Q: What does DD-PBE0 on HSE06 geometries give for platinum substituting for hafnium (Pt_{Hf}) in ordered Hf0.5Zr0.5O2 (space group #7) (polar orthorhombic phase, Hf and Zr in alternate (001) planes, charge +1, spin 1/2, about C1 symmetry, nucleus: O with 1 Pt at 2.03 Å, 2 Zr at 2.13 to 2.28 Å and 1 Hf at 2.47 Å, 3.16 Å from the atom with the most spin)?
A: The isotropic hyperfine parameter a for ¹⁷O is -7.06 MHz, the ¹⁷O dipolar hyperfine coupling T (A∥ = a_iso + 2T) is -7.57 MHz, the ¹⁷O quadrupolar coupling constant C_Q is -6.46 MHz and the integrated spin magnetization in the atom's Voronoi volume is 0.042 electrons.

Task: estimate the PBEsol ΔSCF on HSE06 geometries result for an O atom (bonded to 2 Si at 1.63 Å with an angle of 131°; 2.2 Å from the defect's centre; 0.8 Å into the 4H-SiC from the interface) at a Si vacancy (charge -1; spin moment 1 μB; 2.2 Å into the 4H-SiC from the interface) in a stack of SiO2 on (11-20) 4H-SiC (remark: atoms' shifts narrowly missed their lab check; one small model of the interface; includes a wider rearrangement of the stack; atoms move off their sites).
Answer: O 1s core-level shift in the initial-state approximation, with respect to the same atom in the absence of the defect -0.61 eV and contribution of final-state screening to the oxygen 1s XPS shift compared with the same atom without the defect -0.09 eV

Q: What does HSE give for the calcium-hydrogen pair (Ca_{Y}–H_{i}) in cubic yttrium sesquioxide (charge -1, spin 1/2, on the Y site with 6 O at a mean 2.28 Å, about C1 symmetry, nucleus: O with 4 Y at 2.25 to 2.32 Å, 2.76 Å from the atom with the most spin) (remark: this charge is never the stable one)?
A: The isotropic hyperfine parameter a for ¹⁷O is -6.65 MHz, the ¹⁷O dipolar hyperfine coupling T (A∥ = a_iso + 2T) is -4.17 MHz, the ¹⁷O quadrupolar coupling constant C_Q is -0.76 MHz, the η_Q is 0.61, the integrated spin magnetization in the atom's Voronoi volume is 0.023 electrons and the N_s↑ − N_s↓ in the atom's PAW sphere is 0.001 electrons.

Q: What does ωB97X-D3(BJ) give for a reaction intermediate of Hf(CH3)2Cl2 + Al(CH3)3 → Hf(CH3)3Cl + Al(CH3)2Cl (ligand exchange, gas phase) (off-path singlet with both the original and the newly formed bonds)?
A: The Al–Cl distance (bond formed in the reaction) is 2.28 Å and the Al-Cl Mayer bond order (bond formed by the reaction) is 0.65.

Q: What does RPBE on r2SCAN geometries give for potassium substituting for niobium (K_{Nb}) in NbAl3 (niobium trialuminide) (space group #139) (remark: not checked against measurements)?
A: The dissolution energy of K with elemental bulk K and Nb as reference states is 5.47 eV.

Q: What does r²SCAN give for interstitial In near the interface of amorphous HfO2 on amorphous InGaZn4O7 (2.7 Å into the amorphous HfO2 from interface 1, bonded to 5 O at charge +3, bonded to 2 Hf + 3 O at charge +1, Fermi level at the VBM of amorphous InGaZn4O7, against tetragonal In) (remark: one site in one model; not converged with the cell's size; not checked against measurements)?
A: The formation energy, charge state +3 is -6.06 eV and the formation energy, charge state +2 is -2.44 eV.

Task: estimate the r2SCAN on r2SCAN+rVV10 geometries result for an F atom (in F4W; bonded to W) of the adsorbed product of the step WF5* → WF4* + F* (earlier: WF6 dissociates at its bond to F) on Al(111) (clean surface) (surface coverage 0.91 nm⁻²) (remark: not fully relaxed in its magnetic state; may be in another magnetic state; the product may have lower forms).
Answer: F Bader charge (ground state) -0.65 e, Bader charge on core-ionised F, counting the hole's positive charge 0.00 e and gain in QTAIM electron population of the adsorbate due to the core hole (exaggerates the charge transfer) 0.72

Task: estimate the GGA-PBEsol result for the band of the Si-O stretch of OH bonded to Si (3 modes per cell) at the reacting site after the step O-H* + Hf(NMe2)4 → O-Hf(NMe2)3* + HNMe2 on OH/NH-terminated β-Si3N4(0001) (6.0 OH nm⁻², 6.0 NH nm⁻²) (cell covering 1.5 square nanometres) (remark: not checked against measurements; the product may have lower forms; rough, from few k-points).
Answer: total in-plane IR intensity per cell (both components added) 530 km/mol

Task: estimate the GGA-PBEsol result for the band of the Si-O stretch of OH bonded to Si (mixed with the bend of OH bonded to Si; motion of the slab's own bonds; one mode per cell) at the reacting site before the step O-MoCl3(OH)* + H2O → O-MoCl2(OH)2* + HCl (earlier: MoCl5 binds at O-H and loses Cl as HCl, then H2O replaces the grafted group's Cl with OH, releasing HCl) on hydroxylated α-cristobalite SiO2(101) (single silanols, 4.9 OH/nm²) (cell covering 1.6 square nanometres) (remark: such values missed their lab check in r2SCAN+rVV10).
Answer: harmonic frequency ω 910 1/cm

Q: What does r²SCAN give for an In atom (bonded to 6 O; 2.58 Å from the defect) at interstitial H (charge -1; as a hydroxyl; nearest metals In at 2.4 Å, In at 2.6 Å, Zn at 2.7 Å, Zn at 2.7 Å and In at 2.8 Å) in amorphous oxide of In and Zn in the atomic ratio 2:1 (remark: not checked against measurements; a learned potential made the glass; it may ionize in a larger cell; metals trap two of the electrons, and in HSE06 such forms are almost never as stable as charge +1; without the cell's charged background, about 0.2 eV higher per unit of positive charge; with the core hole its sign may differ)?
A: The initial-state ΔBE(In 1s) vs. the In mean in the defect-free film is -0.27 eV and the defect-induced initial-state shift in the In 1s binding energy of the same atom is -0.36 eV.

Q: What does r²SCAN give for Sn substituting for Ru at the Σ5 (310)[001] symmetric tilt grain boundary in CsCl-type RuAl (substituting for Ru 1.2 Å from the boundary plane, one solute atom per 0.84 nm²) (remark: not checked against measurements)?
A: The segregation energy E_seg (zero: solute substituting in bulk RuAl, negative: bound) is 0.73 eV.

Q: What does r2SCAN on r2SCAN+rVV10 geometries give for a Cl atom (bonded to Si of the surface) of reacted SiCl4 (split into Cl3Si (on Si) and Cl (on Si)) on bare Si(111), with adatoms and rest atoms (2×2) (coverage 0.65 per nm²) (remark: the real surface's full reconstruction is left out; other products may be lower)?
A: The Cl Bader charge (ground state) is -0.75 e, the Bader charge on core-ionised Cl, counting the hole's positive charge is -0.03 e and the gain in QTAIM electron population of the adsorbate due to the core hole (exaggerates the charge transfer) is 0.25.

Q: What does harmonic transition-state theory on r2SCAN+rVV10//rev-vdW-DF2 give for the reaction CH3CH(CH3)NCC* → CH3CH(CH3)N* + C2* on Co/Si-terminated CoSi2(110) (remark: the same calculation in rev-vdW-DF2 missed its lab check on barriers)?
A: The log10 k_f(200 °C) in s⁻¹ is 7.8, the log10 k_f(300 °C) in s⁻¹ is 8.8, the log10 k_f(400 °C) in s⁻¹ is 9.5 and the log10 k_b (s⁻¹ per site, unit coverages) at 300 °C is 2.7.

Q: What does optB88-vdW//rev-vdW-DF2 give for the dissociation of adsorbed cyclo[C(CH3)(SiH)CHCHCHCH] into adsorbed cyclo[C(CH3)(Si)CHCHCHCH] and adsorbed H on the Si-terminated (210) surface of HfSi (cell axes ordered b < c < a) (remark: the same calculation in rev-vdW-DF2 missed its lab check)?
A: The transition-state energy relative to the adsorbed reactant is 0.63 eV.

Q: What does ωB97X-D3(BJ) give for the gas-phase protolysis Mo((CH3)3CN)2(N(CH3)2)2 + H2O2 → Mo((CH3)3CN)2(N(CH3)2)(OOH) + HN(CH3)2?
A: The R_Mo–N (reacting bond in reactant 1) is 1.96 Å, the MBO of the reacting Mo–N bond in reactant 1 is 0.81, the q(Mo) (Hirshfeld, reactant 1) is 0.76 e, the H–O interatomic distance for the bond undergoing reaction in the second reactant is 0.97 Å and the Mayer bond order of the reacting H-O bond in the second reactant is 0.98.

Task: estimate the PBEsol ΔSCF on r2SCAN geometries result for the calcium-germanium pair (Ca_{Al}–Ge_{Al}) in wurtzite aluminium nitride (charge 0, atom: Ge with 4 N at 1.81 to 1.89 Å, part of the defect) (remark: such values missed their lab check).
Answer: Ge 2p binding energy minus that of germanium substituting for aluminum in charge state +1 -0.61 eV